DFT results

GdTh2O5F in P-3m1, U: 5, valence: 3; r²SCAN+U, with Gd³⁺ and U = 5 eV; energy gap Eg including the 4f states at the r2SCAN+U level: 4.86 eV